With HISS, we obtain for an Al5NiRh6(010) slab (space group Cmmm) (6.3 Å thick film) (remark: doubtful: it includes the strain energy of another functional's geometry) a γ_surf of 2.3 J/m².